Simulation summary

MgO₄SiZn (space group No. 74), neutral Zn vacancy (V_Zn), 28-atom cell, μ_i = μ_i(pure element) | r2SCAN+D4 | formation enthalpy 5.5 eV
F₆NiPt (space group No. 148), neutral Pt on the Ni site (Pt_Ni), 32-atom cell, μ_i = μ_i(pure element) | GGA-PBEsol | formation enthalpy 3.6 eV
GeSiTi₂ (space group No. 11), neutral Ti vacancy (V_Ti) (site 2 of 4), 32-atom cell, μ_i = μ_i(pure element) | PET-OMAD-S (machine-learned potential) | formation enthalpy 3.0 eV
Hf₅N₅O₂ (space group No. 12), neutral N vacancy (V_N) (site 2 of 3), 36-atom cell, μ_i = μ_i(pure element) | optB88-vdW (remark: doubtful: it includes the strain energy of another functional's geometry) | formation enthalpy 4.3 eV